DFT results

amorphous HfO2 with 6.7 OH per nm², reaction O-H* + HfCl4 → O-HfCl3* + HCl at a full inhibitor layer of phenylphosphonic acid (bound by PhPO3H2 + OH* → PC6H5O3* + H* + H2O; 3.3 per nm²), 1.19 nm² cell; r²SCAN+rVV10 (remark: an unconfirmed saddle; one patch of a glass that a learned potential made); partial charge of the reacting O atom at the transition state from Bader analysis: -1.34 e; partial charge of the reacting H atom at the transition state from Bader analysis: 0.44 e; partial charge of the reacting Hf atom at the transition state from Bader analysis: 2.59 e; partial charge of the reacting Cl atom at the transition state from Bader analysis: -0.51 e
wurtzite CoO(0001) with 5.7 bridging OH per nm² (a model of native cobalt oxide), reaction O-H* + Ru(tmm)(CO)3 → O-Ru(CO)3(tmm·H)* (Ru(tmm)(CO)3 = tricarbonyl(trimethylenemethane)ruthenium) at a full inhibitor layer of 3-hexyne (bound by hexyne + H* → C6H11*; 2.8 per nm²), less one molecule per cell,, simulation cell cross-section 1.40 nm²; r²SCAN+rVV10; partial charge of the reacting O atom at the transition state from Bader analysis: -1.18 e; partial charge of the reacting H atom at the transition state from Bader analysis: 0.33 e; partial charge of the reacting Ru atom at the transition state from Bader analysis: 1.06 e; partial charge of the reacting C atom at the transition state from Bader analysis: -0.26 e
amorphous SiO₂ surface bearing 4.1 OH groups per nm², reaction O-H* + TiBr4 → O-TiBr3* + HBr at a full inhibitor layer of (dimethylamino)trimethylsilane (bound by SiMe3(NMe2) + H* → SiC3H9* + C2H7N; 2.8 per nm²), simulation cell cross-section 1.45 nm²; r²SCAN+rVV10 (remark: one patch of a glass that a learned potential made; the slab has a lower form); partial charge of the reacting O atom at the transition state from Bader analysis: -1.43 e; partial charge of the reacting H atom at the transition state from Bader analysis: 0.36 e; partial charge of the reacting Ti atom at the transition state from Bader analysis: 2.00 e; partial charge of the reacting Br atom at the transition state from Bader analysis: -0.38 e
disordered RuO₂/Ru(0001) with 3.8 OH nm⁻², a stand-in for ruthenium's native oxide, reaction O-H* + Ru(EtCp)2 → O-Ru(EtCp)* + EtCpH (Ru(EtCp)2 = bis(ethylcyclopentadienyl)ruthenium) at a full inhibitor layer of aniline (bound by aniline + OH* → C6H6N* + H2O; 3.8 per nm²), less one molecule per cell,, simulation cell cross-section 1.57 nm²; r²SCAN+rVV10 (remark: its electronic state is in doubt; one patch of a glass that a learned potential made); partial charge of the reacting O atom at the transition state from Bader analysis: -0.93 e; partial charge of the reacting H atom at the transition state from Bader analysis: 0.39 e; partial charge of the reacting Ru atom at the transition state from Bader analysis: 0.85 e; partial charge of the reacting C atom at the transition state from Bader analysis: -0.14 e
GaN(0001) with every outermost Ga atom capped, 75% by OH and 25% by H₂O, reaction O-H* + Hf(NMe2)4 → O-Hf(NMe2)3* + HNMe2 (with further changes of bonds; Hf(NMe2)4 = tetrakis(dimethylamido)hafnium), simulation cell cross-section 1.05 nm²; r²SCAN+rVV10 (remark: the polar slab has an unscreened field; the slab has a lower form); partial charge of the reacting O atom at the transition state from Bader analysis: -1.33 e; partial charge of the reacting H atom at the transition state from Bader analysis: 0.56 e; partial charge of the reacting Hf atom at the transition state from Bader analysis: 2.47 e; partial charge of the reacting N atom at the transition state from Bader analysis: -1.23 e
hydroxylated rutile SnO₂(110) surface, terminal OH density 4.7 nm⁻² and bridging OH density 4.7 nm⁻², reaction O-H* + Ru(tmm)(CO)3 → O-Ru(CO)3(tmm·H)* (Ru(tmm)(CO)3 = tricarbonyl(trimethylenemethane)ruthenium), simulation cell cross-section 1.29 nm²; r²SCAN+rVV10 (remark: other bonds change too; sensitive to the slab's thickness); partial charge of the reacting O atom at the transition state from Bader analysis: -1.24 e; partial charge of the reacting H atom at the transition state from Bader analysis: 0.25 e; partial charge of the reacting Ru atom at the transition state from Bader analysis: 0.96 e; partial charge of the reacting C atom at the transition state from Bader analysis: -0.21 e